HSE gives the (11$\bar{2}$0) surface plane of Cd$_3$S$_2$Te (space group P3m1, #156) (8.5 Å thick) an ionization potential (IP) of 6.08 eV.
r²SCAN predicts that a (001) film of Al$_2$MnGe (about 8 Å thick, orientation given in the ordered crystal's axes, with thallium in place of the outermost aluminum) has an electronic DOS in a window of about ±0.2 eV centered on the Fermi energy of 0.481 states/eV per atom, a spin polarization around the Fermi energy of -30.07 % and a largest atomic spin magnetic moment of 3.286 μ_B.
HSE gives the (100) surface plane of AlCu$_2$Zr$_5$ (space group I4/mmm, #139) (6.4 Å thick) a workfunction of 3.69 eV.
PET-OMAD-S (machine-learned potential) predicts that In$_{Sn}$ in SnZnY$_2$ (space group P$\bar{1}$, #2) (1 in every 8 substituted) has a substitutional energy of 0.81 eV.
r2SCAN+SOC gives the (110) surface plane of AgAuSc (space group P4/mmm, #123) (9.9 Å thick) a workfunction of 4.10 eV.
r2SCAN+D3(BJ) predicts that neutral Se$_{Te}$ (site 1 of 2) in MoWSSe$_2$Te (space group P3m1, #156) (48-site supercell) has a mean radial shift ⟨Δr⟩ of the defect's first neighbours (negative if inward) of -0.033 Å and a largest displacement of a host atom of 0.033 Å.
HSE predicts that AlPd$_6$Ba$_2$Sb (space group R$\bar{3}$m, #166) (remark: doubtful: it includes the strain energy of another functional's geometry) has an E$_{form}$ of -0.84 eV per atom.
HSEsol gives the (100) surface plane of Ga$_2$Ca$_2$Sr (space group I4/mmm, #139) (14.5 Å thick) an electronic DOS in a window of about ±0.2 eV centered on the Fermi energy of 0.597 states/eV per atom.